{"compound": "amorphous In-Ga-Zn oxide (In:Ga:Zn = 2:1:2)", "system": "Zn atom (bonded to 4 O; 3.37 Å from the defect) at interstitial H (charge +1; as a hydroxyl; nearest metals Zn at 2.5 Å, Zn at 2.5 Å, Zn at 2.5 Å, In at 2.6 Å and In at 2.7 Å)", "method": "HSE06 on r2SCAN geometries", "remark": "such values missed their lab check; a learned potential made the glass; the structure isn't a minimum in HSE06; the sign means little, as η is near 1", "⁶⁷Zn quadrupole coupling constant (C_Q) [MHz]": -18.1}
{"compound": "polar o-HfO2 with 25% of the cations replaced by Ce", "system": "stress-free, one quasi-random Hf24Ce8O64 cell, uniform polarization reversal through the tetragonal structure", "method": "r2SCAN", "remark": "not checked against measurements; the tetragonal structure is distorted", "ferroelectric switching energy barrier [meV per formula unit]": 29.9, "E_reversed − E_initial (dopants fixed in place) [meV per formula unit]": -4.0, "ferroelectric polarization P_s along c, half of the total reversal 2P_s [μC/cm2]": 39.8}
{"compound": "H_i in amorphous InGaZnO4 generated with a cooling rate of 3 K/ps", "system": "charge -1, as a hydroxyl whose O is bonded to Zn at 2.00 Å, In at 2.08 Å, with the next O 2.08 Å from H", "method": "r2SCAN", "remark": "a learned potential made the glass; this method's wavenumbers just missed their lab check", "harmonic ν(O-H) [cm-1]": 3668, "bond length d(O-H) [Å]": 0.967, "Q_B(H) [e]": 0.56}
{"compound": "(101) surface of α-cristobalite SiO2 with 4.9 Q³ silanols/nm²", "system": "band of the O-H stretch of OH bonded to Hf (the 3rd highest in wavenumber of 3 such; one mode per cell) at the reacting site before the step Hf-O-H* + SiCl4 → Hf-O-SiCl3* + HCl (earlier: HfCl4 binds at O-H and loses Cl as HCl, then H2O replaces the grafted group's Cl with OH, releasing HCl (three times)), 1.6 nm² cell", "method": "rev-vdW-DF2", "mean length of the bonds involved in the stretch [Å]": 0.973}
{"compound": "beta1-NiZn", "space_group": "P4/mmm", "method": "r2SCAN + Boltzmann transport", "remark": "this method missed its lab check", "phonon-limited electrical resistivity along a at 373 K [micro-ohm cm]": 6.32, "phonon-limited electrical resistivity along c at 373 K [micro-ohm cm]": 3.20, "average electrical resistivity over crystal directions at 373 K, phonon scattering only [micro-ohm cm]": 4.77}
{"compound": "bare Ru(0001)", "system": "reaction Ru(dmbd)(CO)3 → C9H9O3Ru* + H* (by C-H scission; Ru(dmbd)(CO)3 = tricarbonyl(2,3-dimethylbutadiene)ruthenium) at a full inhibitor layer of acetic acid (bound by AcOH → C2H3O2* + ½ H2; 7.6 per nm²), less one molecule per cell,, 1.57 nm² cell", "method": "optB88-vdW//r2SCAN+rVV10", "remark": "not checked against measurements", "transition-state energy referenced to the reactants at infinite separation [eV]": 1.57, "barrier height measured from the adsorbed state [eV]": 2.21, "ΔE_TS, inhibited minus uninhibited surface, each at its best site [eV]": 4.44}
{"compound": "a free-standing (001) film of 6 cation layers cut from monoclinic (P21/c) HfO2", "system": "with 1 × (O replaced by NH) on each face per 26 Å² cell", "method": "LDA on r2SCAN+rVV10 geometries", "remark": "not checked against measurements; sensitive to the arrangement of H", "absolute vacuum-level difference between the two surfaces [eV]": 0.00}
{"compound": "amorphous In-Zn mixed oxide with a molar In-to-Zn ratio of 1:1", "system": "O atom (bonded to 2 In and 2 Zn at 1.95 to 2.23 Å), defect-free, quenched sample 1", "method": "r2SCAN with semicore states", "remark": "such values missed their lab check; a learned potential made the glass", "¹⁷O quadrupole coupling C_Q (eQV_zz/h) [MHz]": -1.96}
{"compound": "bare Ru(0001) versus amorphous Al2O3 with 7.2 OH per nm²", "system": "initial uptake of trimethylaluminium after the inhibitor acetic acid (100 Pa; a full layer wherever it stays), precursor at 10 Pa", "method": "transition-state theory on r2SCAN+rVV10 (no better than guessing on published processes)", "remark": "this method missed its lab check on sticking probabilities; first steps on ideal surfaces, not a film's selectivity; one patch of a glass that a learned potential made; the limits are for a further step that takes 1 s or no time; the slab has a lower form; this approach missed its lab check on selectivity; uptake on Al2O3 is rough; uptake on Ru(0001) may be too low", "lower bound on the orders of magnitude by which uptake is faster on Ru(0001) than on Al2O3 at 150 °C": -14.2, "upper bound for the uptake rate on Ru(0001) relative to that on Al2O3, as log10, at 150 °C": -8.4}
{"compound": "bare Cu(111) surface", "system": "reaction SiMe3(NEt2) → C7H18NSi* + H* (by C-H scission; SiMe3(NEt2) = (diethylamino)trimethylsilane), 0.88 nm² cell", "method": "r2SCAN+rVV10", "remark": "this method missed its lab check on barriers", "barrier height measured from the adsorbed state [eV]": 0.67, "transition-state energy referenced to the reactants at infinite separation [eV]": -0.23}
{"compound": "near-interface arsenic vacancy at the Al2O3/In0.5Ga0.5As(001) interface with cation termination", "system": "4.8 Å into the In0.5Ga0.5As from interface 2, the lower cation-terminated (001) face of In0.5Ga0.5As against Al2O3, at a site bonded to 2 Ga + 2 In", "method": "TASK", "remark": "one site in one model; the defect moves or rebonds away from this site; includes a wider rearrangement of the stack; not converged with the cell's size; the same calculation in HSE06 missed its lab check", "effective correlation energy U (negative for negative-U behavior), charge state -2 [eV]": -0.30}
{"compound": "the reaction SiHCl* → SiCl* + H* on Co/Si-terminated CoSi(100)", "method": "rev-vdW-DF2", "remark": "this method missed its lab check", "intrinsic activation energy of the surface step, from the adsorbed reactant [eV]": 0.26}
{"compound": "amorphous In-Zn oxide (In:Zn = 2:1)", "system": "In atom (bonded to 5 O; to 6 O without the defect; 2.85 Å from the defect) at an O vacancy (charge +2; the missing O was bonded to 3 In and 1 Zn; nearest metals Zn at 1.9 Å, In at 2.1 Å, In at 2.4 Å, In at 2.9 Å and In at 3.3 Å)", "method": "HSE06 on r2SCAN geometries", "remark": "such values missed their lab check, which had only other elements; a learned potential made the glass; includes a lasting rearrangement of the glass", "¹¹⁵In NMR quadrupolar coupling parameter C_Q [MHz]": 198}
{"compound": "S + Bi system (two neutral atoms in free space)", "system": "lowest electronic state found, classical scattering by the repulsive part of the potential, by centre-of-mass energy", "method": "scalar-relativistic Hartree-Fock", "remark": "not checked against measurements", "momentum transfer cross-section σ_mt at a collision energy of 100 eV [Å²]": 4.75, "momentum transfer cross-section σ_mt at a collision energy of 300 eV [Å²]": 2.86, "momentum transfer cross-section σ_mt at a collision energy of 1000 eV [Å²]": 1.51, "momentum transfer cross-section σ_mt at a collision energy of 3000 eV [Å²]": 0.764}
{"compound": "monoclinic HfO2(010) between Pt(111) electrodes", "system": "Pt atom (bonded to 9 Pt at 2.72 to 2.94 Å; in the electrode's outer plane) in a stack", "method": "r2SCAN ΔSCF", "remark": "atoms' shifts narrowly missed their lab check; one small model of the interface", "Pt 4f CLS vs. mean BE inside the electrode [eV]": -0.49}
{"compound": "F + Mn system (two neutral atoms in free space)", "system": "lowest electronic state found, spin-unrestricted", "method": "scalar-relativistic r2SCAN", "S² expectation value at an internuclear distance of 1.5 Å": 12}